Simulation summary

BaIr₂Sn₂ intermetallic in I4/mmm, no. 139 was studied in DFT (r2SCAN), where its reflectance (450 nm) equals 47 %, its reflectance (550 nm) equals 52 %, its reflectance (633 nm) equals 49 % and its reflectance (650 nm) equals 48 %.

the potassium bismuth scandium selenide K₂BiScSe₄ in P2/m, no. 10 was studied in r2SCAN+rVV10 shifted to the HSE06 gap, where its calculated onset above band gap equals 0.41 eV, its onset of direct absorption at 10 per μm equals 2.95 eV, its direct absorption at 589 nm equals 0.00 per μm and its efficiency of an ideal solar cell 0.5 μm thick by direct absorption equals 6.8 %.

Within DFT (r2SCAN), Pb2YbSbO6 in C2/m is found to have a sizes of spin moments (with spin-orbit coupling, Yb) of 0.86 μB and a net spin moment (with spin-orbit coupling) of 0.91 μB per formula unit.

the francium copper sulfide FrCuS in Cmcm, no. 63 was studied in r2SCAN+rVV10, where its electron density of states mass equals 0.59 m_e, its effective density of conduction states at 300 K equals 1.1e+19 per cm³, its distance to the next conduction band equals 0.06 eV, its hole mass equals 0.70 m_e, its hole density of states mass equals 2.0 m_e and its effective density of valence states at 300 K equals 7e+19 per cm³.